Computed values

At the DFT (PBEsol) level, a 3-atom W cluster on Si(100)-(2×1), with one Cl on each dimer atom (lowest form found, including any reaction with the surface) (remark: the same calculation in r2SCAN+rVV10 missed its lab check; an atom lies within the surface; includes the cost of raising sunken adatoms to the surface; it reacts with the surface, and a lower structure may well be missing) shows an island binding energy per atom with respect to well-separated adatoms (> 0 if bound) of 0.89 eV.